Within HSE06 hybrid DFT, BrIrSe (Pmmn) is found to have a calculated least direct gap of 0.63 eV.